Relaxed structures from a DFT study of these cases:
- a Ga dangling bond (backed by three N) with Si in place of the Ga near the interface of HfO2 on GaN(0001)
- a Ga dangling bond (backed by three N) near the interface of HfO2 on GaN(0001)

They can include metastable forms and reference structures, such as a clean host or a free molecule. Learned potentials proposed many of the starting structures, and made any amorphous part.

A periodic cell (Ga74H3Hf36N75O73Si, charge +2), relaxed in HSE06:
262
Lattice="11.4785 0 0 -0.4415 11.47 0 0.3635 -0.1144 23.3649" pbc="T T T"
N 6.721 0.425 0.091
N 8.949 2.603 0.089
N 5.776 3.385 0.086
N 2.566 3.981 0.118
N 4.889 6.392 0.132
N 10.252 7.875 0.102
N 0.996 10.256 0.123
N 0.571 1.591 0.191
N 10.975 4.725 0.156
N 1.836 7.029 0.156
N 7.002 8.639 0.22
N 4.167 9.349 0.228
N 8.008 5.641 0.278
N 9.331 10.927 0.342
N 3.666 0.983 0.369
Ga 4.37 4.575 0.721
Ga 0.555 8.432 0.703
Ga 8.821 9.078 0.724
Ga 8.486 0.847 0.787
Ga 10.733 2.912 0.817
Ga 7.546 3.79 0.777
Ga 1.259 5.263 0.801
Ga 9.835 6.112 0.824
Ga 5.843 10.083 0.848
Ga 2.799 10.6 0.766
Ga 5.391 1.632 0.868
Ga 2.246 2.204 0.897
Ga 6.631 6.863 0.949
Ga 3.554 7.612 0.899
Ga -0.335 11.39 0.99
N 4.443 4.575 2.725
N 0.513 8.393 2.717
N 8.883 9.136 2.74
N 8.469 0.763 2.762
N 5.378 1.543 2.805
N 2.269 2.259 2.836
N 10.677 3.003 2.792
N 7.574 3.815 2.756
N 1.357 5.317 2.767
N 9.778 6.102 2.788
N 3.577 7.622 2.828
N 5.827 9.976 2.808
N 2.731 10.669 2.764
N 6.664 6.857 2.859
N -0.375 11.416 2.894
Ga 6.709 0.277 3.419
Ga 3.609 0.981 3.4
Ga 8.902 2.539 3.399
Ga 5.795 3.337 3.388
Ga 2.696 4.059 3.398
Ga 11.086 4.799 3.401
Ga 8.019 5.585 3.418
Ga 4.885 6.332 3.422
Ga 1.797 7.101 3.391
Ga 10.227 7.893 3.374
Ga 7.128 8.665 3.404
Ga 4.055 9.418 3.396
Ga 0.985 10.141 3.414
Ga 9.309 10.915 3.404
Ga 0.505 1.752 3.455
N 6.699 0.24 5.372
N 3.602 0.989 5.36
N 0.498 1.762 5.404
N 8.9 2.528 5.375
N 5.804 3.309 5.352
N 2.705 4.063 5.365
N 11.094 4.812 5.376
N 8.011 5.586 5.382
N 4.908 6.349 5.377
N 1.816 7.106 5.364
N 10.218 7.881 5.373
N 7.13 8.644 5.388
N 4.045 9.402 5.364
N 0.957 10.159 5.38
N 9.325 10.925 5.384
Ga 11.548 -0.03 5.969
Ga 8.453 0.747 5.987
Ga 5.367 1.515 5.96
Ga 2.277 2.269 5.972
Ga 10.659 3.039 6.023
Ga 7.571 3.799 5.987
Ga 4.472 4.568 5.984
Ga 1.378 5.326 5.999
Ga 9.779 6.087 5.983
Ga 6.673 6.853 5.982
Ga 3.583 7.624 5.988
Ga 0.511 8.38 5.988
Ga 8.892 9.146 5.981
Ga 5.798 9.927 5.976
Ga 2.727 10.677 5.984
N 11.543 -0.016 7.947
N 5.382 1.492 7.909
N 2.276 2.267 7.926
N 4.485 4.567 7.935
N 5.793 9.914 7.948
N 2.718 10.674 7.941
N 8.454 0.728 7.963
N 10.665 3.042 8.01
N 7.583 3.792 7.951
N 1.376 5.329 7.977
N 9.774 6.084 7.969
N 6.672 6.854 7.969
N 3.581 7.622 7.962
N 0.504 8.383 7.967
N 8.891 9.15 8.035
Ga 3.614 1.001 8.528
Ga 5.8 3.272 8.53
Ga 2.726 4.043 8.541
Ga 10.24 7.843 8.52
Ga 7.077 8.637 8.52
Ga 0.952 10.184 8.55
Ga 9.357 10.972 8.52
Ga 6.677 0.221 8.579
Ga 0.535 1.758 8.586
Ga 8.889 2.507 8.581
Ga 11.1 4.833 8.634
Ga 8.001 5.576 8.579
Ga 4.893 6.343 8.591
Ga 1.829 7.107 8.599
Ga 4.031 9.403 8.588
N 6.693 0.194 10.526
N 3.631 1.005 10.451
N 5.81 3.254 10.457
N 2.754 4.035 10.48
N 7.986 5.57 10.534
N 4.053 9.406 10.548
N 0.936 10.195 10.485
N 0.536 1.742 10.562
N 8.893 2.434 10.556
N 4.893 6.37 10.56
N 1.773 7.123 10.585
N 10.111 7.965 10.588
N 7.248 8.694 10.6
N 9.329 10.792 10.633
N 11.085 4.874 10.656
Si 8.886 9.145 10.659
Ga 2.358 2.261 11.128
Ga 10.662 3.024 11.081
Ga 7.544 3.752 11.061
Ga 4.52 4.527 11.128
Ga 1.464 5.276 11.145
Ga 0.487 8.469 11.133
Ga 2.72 10.718 11.087
Ga 8.402 0.653 11.214
Ga 5.373 1.499 11.159
Ga 6.683 6.853 11.168
Ga 3.56 7.652 11.205
Ga 11.618 -0.035 11.278
Ga 9.678 6.097 11.327
Ga 5.749 9.98 11.302
O 5.343 1.254 12.947
O 10.585 2.785 12.918
O 7.532 3.678 12.92
O 4.797 4.218 12.944
O 2.063 5.271 12.938
O 2.476 11.021 12.857
O 2.48 2.381 13.01
O 6.426 6.892 12.979
O 0.591 8.613 12.983
O 0.288 0.07 13.12
O 8.321 0.57 13.107
O 9.286 6.36 13.072
O 3.389 7.867 13.073
O 5.659 9.896 13.124
Hf 8.817 2.457 13.93
Hf 1.527 7.04 13.899
Hf 0.684 1.938 14
Hf 6.437 5.083 14.106
Hf 3.899 0.829 14.172
Hf 5.143 8.034 14.197
Hf 3.344 4.342 14.349
Hf 1.222 10.194 14.353
O 4.715 6.038 14.603
O 11.442 5.975 14.68
Hf 6.878 11.092 14.706
O 8.975 4.101 15.049
Hf 9.44 6.2 15.029
O 6.846 9.001 14.968
O 1.852 0.788 15.132
O 1.476 3.419 15.186
O 3.078 10.462 15.161
O 10.453 1.845 15.364
O 2.425 5.918 15.412
O 7.737 1.689 15.512
O 3.948 2.533 15.45
O 1.452 8.295 15.458
O 5.543 0.406 15.551
O 7.438 6.288 15.559
O 6.009 4.082 15.774
O 11.322 10.157 15.808
O 8.557 10.734 15.878
O 4.293 8.386 16.096
O 9.693 7.938 16.231
Hf 0.706 4.953 16.333
Hf 10.735 0.185 16.694
Hf 6.005 2.225 16.724
Hf 7.846 8.856 16.672
Hf 9.383 3.153 16.918
O 9.997 5.274 16.857
Hf 4.18 10.392 16.86
Hf 2.989 7.123 17.007
Hf 2.533 2.228 17.073
O 6.24 10.198 17.097
Hf 0.013 8.588 17.196
O 2.447 4.357 17.349
O 4.658 5.864 17.312
Hf 6.677 5.466 17.423
O 0.769 6.61 17.476
O 0.851 1.216 17.553
O 7.542 3.459 17.57
O 11.389 3.616 17.62
O 3.554 0.523 17.719
O 6.898 7.509 17.892
O 2.08 8.909 17.853
O 9.81 1.453 18.036
O 4.429 2.831 18.108
O 10.63 10.208 18.195
O 6.123 0.924 18.356
O 8.192 9.576 18.668
Hf 3.833 4.739 18.809
O 8.42 5.823 18.816
O 4.439 9.834 18.837
Hf 10.382 5.633 18.872
O 3.076 6.723 19.069
O 10.524 7.656 19.106
Hf 11.529 2.269 19.205
O 5.871 4.849 19.248
Hf 6.382 10.575 19.158
O 2.129 2.754 19.323
Hf 4.335 1.141 19.64
O 10.067 3.727 19.639
Hf 7.873 7.595 19.73
Hf 2.866 8.921 19.72
Hf 9.649 10.48 19.956
O 11.415 0.563 20.309
O 8.364 0.163 20.429
O 6.433 8.927 20.448
O 2.359 10.71 20.368
O 5.724 0.056 20.738
O 5.553 2.499 20.703
O 1.368 5.13 20.782
O 1.374 7.906 20.864
O 3.91 4.704 20.959
O 9.051 8.722 20.969
O 10.07 5.905 21.061
O 4.008 7.925 21.132
Hf 6.157 4.402 21.162
O 6.876 6.463 21.189
O 2.953 1.487 21.325
O 11.671 2.857 21.29
O 7.934 3.411 21.281
Hf 10.858 7.832 21.292
O 11.154 9.87 21.26
Hf 2.139 3.352 21.441
Hf 7.103 1.335 21.498
Hf 2.648 6.445 21.451
Hf 1.449 -0.06 21.615
Hf 9.993 3.93 21.674
Hf 5.775 8.033 22.079
H 3.976 0.974 22.718
H 8.267 5.766 22.654
H 9.807 10.81 22.699

A periodic cell (Ga74H3Hf36N75O73Si, charge +1, net moment 1 μB), relaxed in HSE06:
262
Lattice="11.4785 0 0 -0.4415 11.47 0 0.3635 -0.1144 23.3649" pbc="T T T"
N 6.72 0.424 0.088
N 8.951 2.604 0.09
N 5.777 3.383 0.087
N 2.568 3.98 0.12
N 4.89 6.39 0.129
N 10.252 7.873 0.1
N 0.996 10.255 0.119
N 0.572 1.593 0.192
N 10.978 4.724 0.156
N 1.837 7.027 0.154
N 7 8.638 0.214
N 4.166 9.347 0.224
N 8.009 5.639 0.275
N 9.332 10.928 0.337
N 3.667 0.981 0.372
Ga 4.372 4.574 0.725
Ga 0.555 8.431 0.704
Ga 8.82 9.078 0.724
Ga 8.485 0.848 0.788
Ga 10.734 2.912 0.824
Ga 7.547 3.79 0.782
Ga 1.26 5.263 0.806
Ga 9.835 6.109 0.826
Ga 5.841 10.081 0.847
Ga 2.798 10.599 0.77
Ga 5.392 1.631 0.873
Ga 2.247 2.204 0.903
Ga 6.632 6.861 0.948
Ga 3.555 7.611 0.9
Ga -0.333 11.39 0.99
N 4.443 4.576 2.727
N 0.515 8.394 2.712
N 8.883 9.136 2.73
N 8.468 0.764 2.757
N 5.379 1.543 2.807
N 2.269 2.259 2.84
N 10.678 3.003 2.796
N 7.575 3.816 2.759
N 1.357 5.318 2.77
N 9.777 6.101 2.784
N 3.578 7.622 2.828
N 5.826 9.978 2.803
N 2.73 10.668 2.766
N 6.665 6.855 2.853
N -0.372 11.416 2.889
Ga 6.711 0.275 3.426
Ga 3.61 0.98 3.407
Ga 8.902 2.537 3.408
Ga 5.796 3.337 3.394
Ga 2.696 4.06 3.405
Ga 11.084 4.801 3.41
Ga 8.02 5.588 3.426
Ga 4.888 6.334 3.429
Ga 1.797 7.105 3.398
Ga 10.227 7.893 3.375
Ga 7.128 8.665 3.404
Ga 4.057 9.419 3.404
Ga 0.983 10.14 3.423
Ga 9.31 10.915 3.404
Ga 0.505 1.749 3.463
N 6.702 0.239 5.375
N 3.603 0.989 5.363
N 0.498 1.761 5.409
N 8.899 2.527 5.378
N 5.805 3.31 5.355
N 2.706 4.064 5.369
N 11.091 4.816 5.38
N 8.012 5.59 5.385
N 4.91 6.352 5.381
N 1.814 7.11 5.368
N 10.219 7.882 5.354
N 7.128 8.645 5.368
N 4.047 9.404 5.368
N 0.955 10.159 5.384
N 9.326 10.929 5.366
Ga 8.461 0.739 6.003
Ga 5.371 1.513 5.967
Ga 2.277 2.268 5.98
Ga 10.659 3.041 6.03
Ga 7.573 3.802 5.994
Ga 4.474 4.571 5.991
Ga 1.377 5.33 6.005
Ga 9.78 6.101 6
Ga 6.678 6.866 5.998
Ga 3.581 7.627 5.995
Ga 0.498 8.38 6.006
Ga 8.892 9.148 5.985
Ga 5.807 9.921 5.992
Ga 2.725 10.675 5.993
Ga 11.096 11.436 5.987
N 5.383 1.492 7.912
N 2.275 2.267 7.931
N 4.487 4.571 7.939
N 2.719 10.673 7.946
N 11.532 -0.021 7.955
N 8.465 0.719 7.97
N 10.666 3.047 8.011
N 7.585 3.794 7.953
N 1.377 5.332 7.979
N 9.774 6.103 7.978
N 6.677 6.87 7.974
N 3.576 7.624 7.965
N 0.486 8.383 7.977
N 8.891 9.153 7.952
N 5.806 9.907 7.955
Ga 3.616 1 8.533
Ga 5.803 3.272 8.533
Ga 2.725 4.046 8.544
Ga 6.686 0.217 8.58
Ga 0.528 1.751 8.589
Ga 8.891 2.499 8.581
Ga 11.093 4.846 8.634
Ga 8.001 5.586 8.58
Ga 4.901 6.354 8.592
Ga 1.817 7.117 8.602
Ga 10.195 7.884 8.586
Ga 7.13 8.656 8.582
Ga 4.043 9.405 8.591
Ga 0.945 10.183 8.556
Ga 9.348 10.921 8.585
N 6.697 0.196 10.528
N 3.635 1.006 10.457
N 5.811 3.253 10.46
N 2.756 4.037 10.482
N 7.982 5.576 10.534
N 0.937 10.196 10.493
N 0.54 1.747 10.567
N 8.894 2.446 10.557
N 4.891 6.372 10.562
N 1.772 7.125 10.59
N 10.101 7.97 10.597
N 7.245 8.7 10.594
N 4.054 9.409 10.551
N 9.337 10.802 10.615
N 11.087 4.876 10.654
Ga 2.359 2.261 11.125
Ga 10.665 3.031 11.076
Ga 7.547 3.763 11.055
Ga 4.523 4.531 11.121
Ga 1.462 5.279 11.139
Ga 0.461 8.465 11.127
Si 8.881 9.15 11.149
Ga 2.718 10.716 11.085
Ga 8.425 0.645 11.189
Ga 5.384 1.493 11.161
Ga 6.684 6.881 11.156
Ga 3.557 7.656 11.197
Ga 11.589 -0.039 11.265
Ga 9.682 6.124 11.309
Ga 5.777 9.955 11.283
O 10.589 2.791 12.918
O 7.523 3.679 12.919
O 4.794 4.221 12.942
O 2.057 5.271 12.941
O 2.487 11.022 12.861
O 5.353 1.261 12.956
O 2.486 2.386 13.013
O 6.416 6.894 12.98
O 0.605 8.619 12.988
O 0.304 0.075 13.119
O 8.319 0.584 13.097
O 9.276 6.312 13.071
O 3.387 7.867 13.074
O 5.656 9.905 13.122
Hf 8.814 2.462 13.912
Hf 1.529 7.044 13.894
Hf 0.687 1.934 13.99
Hf 6.431 5.09 14.095
Hf 3.905 0.826 14.17
Hf 5.141 8.037 14.188
Hf 3.339 4.341 14.34
Hf 1.222 10.197 14.344
O 4.707 6.036 14.605
O 11.441 5.981 14.684
Hf 6.878 11.09 14.66
O 8.982 4.098 15.047
Hf 9.435 6.196 15.018
O 6.831 9.006 14.974
O 1.859 0.795 15.137
O 1.477 3.416 15.192
O 3.076 10.46 15.165
O 10.454 1.84 15.361
O 3.957 2.531 15.45
O 2.42 5.915 15.416
O 5.553 0.393 15.548
O 7.735 1.695 15.499
O 1.45 8.291 15.464
O 7.435 6.287 15.557
O 6.013 4.084 15.773
O 11.322 10.16 15.804
O 8.546 10.737 15.873
O 4.289 8.383 16.099
O 9.689 7.941 16.227
Hf 0.701 4.953 16.331
Hf 10.726 0.185 16.685
Hf 6.008 2.223 16.709
Hf 7.842 8.864 16.668
Hf 9.381 3.15 16.906
O 9.988 5.272 16.857
Hf 4.183 10.389 16.86
Hf 2.986 7.123 17.004
Hf 2.53 2.223 17.059
O 6.233 10.179 17.122
Hf 0.005 8.587 17.185
O 4.657 5.862 17.312
O 2.439 4.352 17.354
Hf 6.677 5.462 17.417
O 0.847 1.218 17.549
O 0.755 6.606 17.485
O 7.543 3.453 17.567
O 11.382 3.62 17.623
O 3.551 0.521 17.715
O 6.908 7.503 17.889
O 2.071 8.902 17.857
O 9.808 1.45 18.033
O 4.428 2.829 18.103
O 10.628 10.205 18.19
O 6.118 0.921 18.351
O 8.193 9.575 18.671
Hf 3.83 4.736 18.807
O 8.415 5.809 18.822
O 4.427 9.838 18.845
Hf 10.379 5.625 18.868
O 3.074 6.72 19.068
O 10.49 7.65 19.109
Hf 11.529 2.267 19.202
O 5.87 4.846 19.245
Hf 6.378 10.57 19.164
O 2.131 2.744 19.326
Hf 4.336 1.146 19.628
O 10.069 3.723 19.646
Hf 7.884 7.591 19.722
Hf 2.859 8.917 19.719
Hf 9.648 10.478 19.954
O 11.41 0.562 20.308
O 8.362 0.163 20.431
O 6.432 8.918 20.442
O 2.347 10.702 20.368
O 5.72 0.059 20.738
O 5.552 2.501 20.699
O 1.371 5.121 20.779
O 1.366 7.895 20.861
O 3.911 4.702 20.958
O 9.046 8.726 20.977
O 10.071 5.9 21.066
O 4.004 7.921 21.131
Hf 6.158 4.403 21.158
O 6.88 6.46 21.185
O 2.955 1.48 21.326
O 11.673 2.852 21.292
O 7.933 3.409 21.281
Hf 10.851 7.83 21.294
O 11.155 9.867 21.253
Hf 2.139 3.345 21.443
Hf 7.099 1.336 21.498
Hf 2.646 6.439 21.451
Hf 1.447 -0.062 21.616
Hf 9.995 3.925 21.679
Hf 5.776 8.028 22.076
H 3.976 0.972 22.72
H 8.268 5.762 22.651
H 9.806 10.813 22.693

A periodic cell (Ga74H3Hf36N75O73Si), relaxed in HSE06:
262
Lattice="11.4785 0 0 -0.4415 11.47 0 0.3635 -0.1144 23.3649" pbc="T T T"
N 6.721 0.422 0.086
N 8.953 2.602 0.09
N 5.778 3.379 0.085
N 2.569 3.976 0.118
N 4.891 6.387 0.125
N 1.837 7.024 0.147
N 10.251 7.871 0.099
N 0.995 10.253 0.117
N 0.573 1.591 0.194
N 10.979 4.721 0.156
N 6.999 8.635 0.21
N 4.165 9.345 0.219
N 8.009 5.636 0.274
N 9.332 10.926 0.333
N 3.667 0.979 0.37
Ga 4.373 4.571 0.723
Ga 0.556 8.428 0.703
Ga 8.819 9.077 0.723
Ga 8.485 0.845 0.788
Ga 10.735 2.911 0.826
Ga 7.548 3.788 0.782
Ga 1.262 5.261 0.804
Ga 9.835 6.107 0.826
Ga 5.839 10.078 0.844
Ga 2.798 10.596 0.769
Ga 5.392 1.627 0.872
Ga 2.248 2.201 0.903
Ga 6.631 6.859 0.946
Ga 3.555 7.609 0.895
Ga -0.334 11.387 0.99
N 4.443 4.575 2.724
N 0.515 8.393 2.708
N 8.882 9.135 2.724
N 8.468 0.764 2.754
N 5.379 1.542 2.805
N 2.269 2.258 2.838
N 10.678 3.003 2.795
N 7.575 3.815 2.756
N 1.357 5.317 2.767
N 9.777 6.1 2.781
N 6.664 6.855 2.85
N 3.577 7.621 2.822
N 5.825 9.977 2.798
N 2.73 10.667 2.763
N -0.373 11.415 2.886
Ga 6.712 0.274 3.427
Ga 3.61 0.979 3.409
Ga 8.902 2.536 3.41
Ga 5.796 3.336 3.395
Ga 2.696 4.06 3.407
Ga 11.084 4.802 3.414
Ga 8.02 5.588 3.429
Ga 4.887 6.335 3.43
Ga 1.796 7.105 3.401
Ga 10.226 7.894 3.377
Ga 7.129 8.665 3.406
Ga 4.057 9.419 3.406
Ga 0.983 10.139 3.426
Ga 9.31 10.914 3.407
Ga 0.505 1.748 3.466
N 10.218 7.884 5.347
N 6.702 0.239 5.371
N 3.602 0.989 5.362
N 0.497 1.762 5.406
N 8.899 2.528 5.375
N 5.805 3.311 5.352
N 2.705 4.065 5.368
N 11.091 4.818 5.379
N 8.012 5.593 5.381
N 4.909 6.354 5.377
N 1.812 7.112 5.367
N 7.129 8.647 5.361
N 4.047 9.405 5.365
N 0.954 10.158 5.382
N 9.326 10.929 5.36
Ga 8.463 0.738 6.01
Ga 5.372 1.512 5.97
Ga 2.276 2.269 5.984
Ga 10.659 3.043 6.033
Ga 7.575 3.805 5.996
Ga 4.475 4.573 5.993
Ga 1.376 5.333 6.009
Ga 9.779 6.108 6.009
Ga 6.678 6.871 6.004
Ga 3.58 7.629 6
Ga 0.492 8.382 6.016
Ga 8.892 9.149 5.998
Ga 5.81 9.92 5.998
Ga 2.723 10.674 5.998
Ga 11.094 11.436 5.994
N 5.382 1.495 7.91
N 2.275 2.27 7.931
N 7.585 3.797 7.95
N 4.487 4.574 7.938
N 8.89 9.156 7.945
N 5.807 9.909 7.949
N 2.718 10.675 7.947
N 11.533 -0.019 7.95
N 8.467 0.721 7.965
N 10.668 3.05 8.009
N 1.377 5.336 7.978
N 9.772 6.11 7.976
N 6.676 6.876 7.967
N 3.573 7.627 7.964
N 0.478 8.385 7.978
Ga 3.617 1.001 8.536
Ga 5.805 3.275 8.533
Ga 2.724 4.05 8.545
Ga 6.69 0.216 8.581
Ga 0.526 1.749 8.594
Ga 8.891 2.5 8.582
Ga 11.089 4.853 8.636
Ga 7.999 5.595 8.581
Ga 4.905 6.361 8.594
Ga 1.811 7.125 8.608
Ga 10.179 7.897 8.637
Ga 7.142 8.664 8.619
Ga 4.048 9.409 8.594
Ga 0.94 10.184 8.563
Ga 9.347 10.912 8.621
N 6.699 0.2 10.526
N 3.638 1.008 10.459
N 5.811 3.255 10.458
N 2.756 4.041 10.483
N 7.974 5.584 10.53
N 0.937 10.198 10.499
N 0.545 1.752 10.569
N 8.894 2.46 10.555
N 11.089 4.878 10.649
N 4.888 6.373 10.561
N 1.772 7.131 10.594
N 10.096 7.968 10.614
N 7.229 8.703 10.587
N 4.053 9.415 10.551
N 9.347 10.824 10.6
Ga 7.549 3.775 11.049
Ga 2.359 2.264 11.122
Ga 10.666 3.037 11.071
Ga 4.526 4.537 11.114
Ga 1.459 5.285 11.133
Ga 6.688 6.912 11.146
Ga 0.431 8.464 11.128
Ga 2.715 10.715 11.082
Ga 8.445 0.637 11.166
Ga 5.393 1.49 11.157
Ga 3.555 7.662 11.19
Ga 11.561 -0.044 11.257
Ga 9.68 6.15 11.297
Ga 5.804 9.936 11.269
Si 8.868 9.174 11.438
O 10.598 2.8 12.919
O 7.511 3.68 12.917
O 4.795 4.227 12.938
O 2.054 5.272 12.943
O 2.501 11.025 12.864
O 5.363 1.27 12.956
O 2.495 2.395 13.014
O 6.401 6.894 12.98
O 0.633 8.627 12.993
O 0.331 0.086 13.119
O 8.308 0.623 13.079
O 9.26 6.217 13.072
O 3.389 7.864 13.074
O 5.64 9.916 13.122
Hf 8.815 2.475 13.895
Hf 1.535 7.049 13.892
Hf 0.695 1.934 13.98
Hf 6.435 5.098 14.083
Hf 3.92 0.821 14.166
Hf 5.138 8.036 14.181
Hf 3.34 4.344 14.331
Hf 1.226 10.203 14.334
O 4.703 6.032 14.61
Hf 6.891 11.075 14.595
O 11.441 5.993 14.69
O 8.981 4.1 15.049
Hf 9.431 6.192 15.007
O 6.805 9.01 14.985
O 1.877 0.81 15.143
O 1.483 3.415 15.196
O 3.08 10.458 15.169
O 10.461 1.839 15.358
O 3.976 2.528 15.447
O 2.417 5.914 15.421
O 5.578 0.375 15.538
O 7.746 1.708 15.495
O 1.447 8.288 15.474
O 7.432 6.293 15.557
O 6.025 4.087 15.771
O 11.329 10.169 15.8
O 8.537 10.736 15.867
O 4.284 8.379 16.108
O 9.688 7.945 16.228
Hf 0.698 4.953 16.327
Hf 10.716 0.184 16.674
Hf 6.022 2.218 16.689
Hf 7.837 8.869 16.661
Hf 9.376 3.144 16.893
O 9.98 5.27 16.854
Hf 4.196 10.386 16.856
Hf 2.532 2.215 17.036
Hf 2.982 7.122 17.005
Hf -0.001 8.588 17.168
O 6.23 10.154 17.155
O 4.655 5.859 17.314
O 2.433 4.345 17.356
Hf 6.68 5.457 17.41
O 0.846 1.22 17.544
O 0.737 6.599 17.498
O 7.544 3.447 17.569
O 11.373 3.623 17.623
O 3.552 0.517 17.705
O 6.92 7.495 17.89
O 2.062 8.892 17.864
O 9.809 1.446 18.031
O 4.429 2.824 18.098
O 10.629 10.202 18.185
O 6.117 0.916 18.344
O 8.199 9.572 18.674
Hf 3.83 4.727 18.799
O 8.412 5.791 18.827
Hf 10.378 5.616 18.861
O 4.415 9.851 18.854
O 3.071 6.713 19.073
O 10.448 7.642 19.119
Hf 11.533 2.264 19.194
O 5.87 4.841 19.242
Hf 6.378 10.563 19.171
O 2.134 2.74 19.33
Hf 4.343 1.148 19.61
O 10.077 3.719 19.652
Hf 7.905 7.586 19.712
Hf 2.853 8.916 19.718
Hf 9.65 10.474 19.949
O 11.408 0.56 20.305
O 8.364 0.163 20.432
O 6.435 8.908 20.435
O 2.333 10.695 20.369
O 5.721 0.062 20.738
O 5.556 2.502 20.692
O 1.367 5.113 20.78
O 1.357 7.886 20.855
O 3.911 4.699 20.955
O 9.042 8.734 20.989
Hf 6.162 4.404 21.149
O 10.07 5.896 21.072
O 4.002 7.92 21.132
O 6.886 6.457 21.181
O 11.157 9.864 21.25
O 2.958 1.472 21.325
O 11.678 2.843 21.295
O 7.936 3.408 21.281
Hf 10.843 7.827 21.295
Hf 2.143 3.337 21.438
Hf 2.644 6.434 21.44
Hf 7.1 1.337 21.497
Hf 1.443 -0.061 21.615
Hf 10.002 3.922 21.68
Hf 5.78 8.02 22.068
H 8.269 5.757 22.649
H 3.974 0.97 22.718
H 9.803 10.81 22.689
